Simulation summary

When a palladium adatom on copper (111) (no chemical reaction with the support) is calculated with r2SCAN+rVV10 (remark: this method missed its lab check), the binding energy against the free atom (positive if bound) is 3.55 eV.